fluorinated (-111) surface of monoclinic HfO₂ with 18.3 F atoms per nm², surface F atom (bonded to Hf, and to Al of the adsorbate; 0.5 Å below the adsorbate-free surface's top heavy atom) beside intact adsorbed AlMe2(OiPr), surface coverage 0.76 nm⁻² | r2SCAN on r2SCAN+rVV10 geometries (remark: the surface is metastable, as it has a lower form; a bond of the surface opens) | Bader charge of F (ground state): -0.84 e | Bader charge of F (with the core hole, counting its charge): -0.06 e